Simulation summary

formula, symmetry, system, method, remark, result
RuCo₂NiAl₄, P4/mmm, "Mn replacing Ru, 1 in 4", r2SCAN, "doubtful: the cells may be in different spin or electronic states, so their differences needn't come from the stated change", D(E) averaged from about 0.4 eV below to about 0.4 eV above EF 0.319 states/eV per atom
cubic perovskite SrFeO₃, Pm3̄m, "Rh replacing Sr, 1 in 7", r2SCAN, doubtful: the result may have an error that comes from the set-up or the analysis, average bond length at the dopant site (12 nearest neighbors) 2.650 angstrom
CoAuIn, P3m1, "(112̄0) facet, 4.4 Å film", PBEsol+DMFT, -, maximum PM-phase persistent d-shell moment 1.397 μ_B; largest instantaneous d-electron local moment 1.752 μ_B; m*/m_band 4.292
MoRuAl4, Cmmm, "(010) surface, 12.7 Å film", r2SCAN, -, E_vac − EF 3.9 eV
Ag₄InBi, F4̄3m, "Pb replacing In, 1 in 4", r2SCAN, doubtful, substitution energy -0.2 eV
Sc₄Pt₂AgCu, R3̄m, "neutral antisite Cu on the Ag sublattice, 32-atom cell, from the pure elements", MACE-MPA-0 (machine-learned potential), -, E_form -0.1 eV
MgSnP, -, "(100) film, about 9 Å thick (on the ordered crystal's own axes), with In for the outermost Mg", PBEsol, -, average nearest-neighbor distance 2.549 angstrom; vertical distance between the top and bottom atoms 7.159 angstrom; nearest-neighbour distance from a substitution site to the rest of the slab 2.623 angstrom
Y₃Fe₂Co₆Ni, C2/m, -, r2SCAN+rVV10, -, D(E) averaged from about 0.4 eV below to about 0.4 eV above EF 0.815 states/eV per atom; spin polarisation of the electronic states near the Fermi level -50.29 %; largest local spin magnetic moment μ_spin 2.851 μ_B
Ba2AuInO4, P4/mmm, -, HSE03, -, computed largest Eg near the Fermi energy 2.570 eV; computed energy of the lowest unoccupied state relative to the highest occupied state 2.570 eV
Zn2SnSiAs4, I-42m, "neutral Si interstitial, 32-atom cell", LDA, doubtful, net spin magnetic moment per cell 0.286 μ_B; largest local spin magnetic moment μ_spin 0.048 μ_B
Bi2SSe2, R3m, "sheet, 2 layers", r2SCAN+rVV10, -, average electron effective mass 0.14 m_e
FeCo₄PtNi₆, Immm, -, PET-OMat-S (machine-learned potential), -, "Voigt–Reuss–Hill shear modulus 89.60 GPa; Hill-averaged Young's modulus 233.1 GPa; maximum zone-centre phonon frequency ω_max of the modelled cell 264.7 cm⁻¹; E_mix (ref. FePt₅Ni₆ and FeCo₅Ni₆, both Immm) 0.360 meV per atom; ν_VRH 0.301; longitudinal wave velocity of the polycrystalline aggregate 5.550 km s⁻¹"
MgCd₃Hg₃Te₇, Cm, "neutral antisite Te on the Hg sublattice (site 3 of 3), 42-atom cell", r2SCAN0, -, computed largest Eg near the Fermi energy 1.850 eV; computed energy of the lowest unoccupied state relative to the highest occupied state 1.850 eV
RhPd₂Cu₅, I4/mmm, -, r2SCAN, -, D(E) averaged from about 0.2 eV below to about 0.2 eV above EF 0.856 states/eV per atom
HfMn₅O₆, P6̄, -, HSE03, not the ground state, "D(E) averaged from about 0.4 eV below to about 0.4 eV above EF 0.127 states/eV per atom; spin polarisation of the electronic states near the Fermi level -76.47 %; largest local spin magnetic moment μ_spin 4.460 μ_B; E_mix (ref. HfO and MnO, both P6̄2m) -118.6 meV per atom"
PrZn₃P₃, P6₃/mmc, -, GAM, -, D(E) averaged from about 0.4 eV below to about 0.4 eV above EF 0.913 states/eV per atom; spin polarisation of the electronic states near the Fermi level 90.51 %; largest local spin magnetic moment μ_spin 2.122 μ_B